| Crystal | Symmetry | Theory | Modulus of rigidity [GPa] | Young modulus [GPa] |
|---|---|---|---|---|
| KDy3S4 | P63/mmc | r2SCAN | 36 | 92 |
| TiRu7O16 | Immm | r2SCAN | 106 | 280 |
| Pb7Sn8MoTe16 | Fmm2 | r²SCAN+rVV10 | 22 | 55 |
| YGaO3 | R-3 | r2SCAN | 59 | 158 |
| NdIr3 | R-3m | r2SCAN | 60 | 165 |
| La4Pt3Te | Cmcm | r2SCAN | 24 | 65 |
| HgBeTe2 | I-42d | r2SCAN | 25 | 64 |
| Sc4Bi3Te | Cmmm | PBEsol | 36 | 91 |
| Y5Ni2 | C2/c | r2SCAN | 18 | 48 |
| PdIn7As8S32 | C2 | r²SCAN+rVV10 | 12 | 30 |
| famatinite-type In0.25Ga0.75P | - | r2SCAN | 50 | 125 |
| Sc2Rh3In | P-3m1 | r2SCAN | 71.6 | 187 |
| DyPdCd2 | Cmcm | r2SCAN | 30 | 81 |
| K3Er4Cu5Te10 | Pmn21 | r²SCAN+rVV10 | 23 | 57 |
| Hf2S | P63/mmc | r²SCAN+rVV10 | 83 | 210 |
| magnesium sulphite | R-3 | r2SCAN | 40 | 102 |